Calculated properties

LiAgF (space group P2/m) (1 + 1 superlattice) was studied in PBEsol, where its density equals 5.716 g/cm³, its mean distance to the nearest neighbour equals 2.100 Å, its lattice constant a equals 5.030 Å, its lattice constant b equals 2.769 Å, its lattice constant c equals 5.651 Å and its β of the conventional cell equals 98.93 °.